When Nb4VO12 (niobium vanadium oxide) [P1] is calculated with r²SCAN+U, the E(lowest collinear) − E(spin spiral) is 0.0 meV per magnetic atom, the deviation from collinearity of the nearest mutually rotated spins in the spin spiral is 0.00 deg and the magnitude of the spin-spiral wave vector q is 0 ° per nm.

When the (115) surface of Fe4Ni [Fmmm] is calculated with r2SCAN meta-GGA, the specific surface energy is 2.42 J m-2.

We ran r2SCAN meta-GGA on AgMo6Se8 [R-3] and found that its total magnetic moment per atom is 0.00 Bohr magnetons per atom.

When ErNbSi (erbium niobium silicide) [P4/nmm] is calculated with r2SCAN meta-GGA (remark: 4f moments left out), the total magnetic moment per atom is 0.22 Bohr magnetons per atom.

We ran r2SCAN meta-GGA on Sr2AlO3F [P4/nmm] and found that its shear modulus G is 67 GPa and its Young's modulus is 168 GPa.

We ran spin-polarised G₀W₀@HSE06 (with r²SCAN+U's spin-orbit coupling added) on Mg2FeO4 (magnesium iron oxide) [Cmmm] and found that its CBM spin splitting (G0W0+SOC, HSE06 starting point) is 0.00 eV, its HSE06+G0W0 band gap with spin-orbit coupling is 3.40 eV and its HSE06+G0W0+SOC energy of the lowest empty d level relative to the conduction band minimum is 0.00 eV.

When Ag5Cr2F12 (silver chromium fluoride) [P-1] is calculated with r²SCAN+U, the density ρ is 5.43 g/cm3, the decomposition energy ΔEd (compound minus competing phases) is 12 meV per atom and the electronic density of states at the Fermi level N(EF) is 0.30 per eV per atom.

We ran r2SCAN meta-GGA on the intermetallic Hf2Ni(112) surface [I4/mcm] (no spin) and found that its specific surface energy is 2.13 J m-2.

When NaGaZrO4 [Pmc21] is calculated with HSE06 hybrid DFT, the calculated VBM–CBM gap is 4.57 eV.

We ran r²SCAN+rVV10 on SrGeSe2 [Cc] and found that its total magnetic moment per atom is 0.00 Bohr magnetons per atom.

We ran DFT (PBEsol) on HfMnSb2 (hafnium manganese antimonide) [P-3m1] and found that its bulk modulus B is 75 GPa.

We ran HSE06 hybrid DFT on CaB2C6 [P6/mmm] and found that its calculated VBM–CBM gap is 0.00 eV.